Calculated properties

With GFN1-xTB (tight binding), we obtain for GeBi4Te7 (space group No. 164) ((0001)-plane biaxial strain: +2%) a total energy per atom referenced to zero strain of 3.490 meV/atom and a direction-averaged in-plane stress σ_ip (positive for tension) of 0.955 GPa.